Computed values

At the r2SCAN+rVV10 level, CuAu-ordered CuAlSe$_{2}$ (300 K) shows a Λ$_{median}$ of heat-carrying phonons of 11 nm, a median v$_{g}$ (heat carriers) of 1.9 km s⁻¹ and a median phonon lifetime (heat-carrying modes) of 6.4 ps.
According to r2SCAN, BaSrGa$_{4}$O$_{8}$ [Imm2, orthorhombic] (600 K) has a Λ$_{median}$ of heat-carrying phonons of 9.8 nm, a median v$_{g}$ (heat carriers) of 2.5 km s⁻¹ and a median phonon lifetime (heat-carrying modes) of 3.5 ps.
According to r2SCAN, Zn$_{2}$Ge$_{2}$AsP$_{3}$ [C2, monoclinic] (600 K) has a Λ$_{median}$ of heat-carrying phonons of 160 nm, a median v$_{g}$ (heat carriers) of 3.1 km s⁻¹ and a median phonon lifetime (heat-carrying modes) of 44 ps.
According to r2SCAN+U, PbCrO(BO3) [Pnma] (at 300 K) has a Λ$_{median}$ of heat-carrying phonons of 84 nm, a median v$_{g}$ (heat carriers) of 2.4 km s⁻¹ and a median phonon lifetime (heat-carrying modes) of 40 ps.
According to r2SCAN+U, LiFe(PO4)(OH) [P-1] (at 300 K) has a Λ$_{median}$ of heat-carrying phonons of 31 nm, a median v$_{g}$ (heat carriers) of 3.8 km s⁻¹ and a median phonon lifetime (heat-carrying modes) of 7.0 ps.
At the r2SCAN+U level, monoclinic Li$_{2}$FeSiO$_{4}$ [P2$_{1}$/c, monoclinic] (300 K) shows a Λ$_{median}$ of heat-carrying phonons of 75 nm, a median v$_{g}$ (heat carriers) of 3.4 km s⁻¹ and a median phonon lifetime (heat-carrying modes) of 18 ps.
At the r2SCAN level, CaMgO2 [Pmmn] (at 300 K) shows a Λ$_{median}$ of heat-carrying phonons of 9.6 nm, a median v$_{g}$ (heat carriers) of 4.7 km s⁻¹ and a median phonon lifetime (heat-carrying modes) of 2.4 ps.
At the r2SCAN level, Ga2SiS [I-42d] (at 600 K) shows a Λ$_{median}$ of heat-carrying phonons of 81 nm, a median v$_{g}$ (heat carriers) of 3.0 km s⁻¹ and a median phonon lifetime (heat-carrying modes) of 27 ps.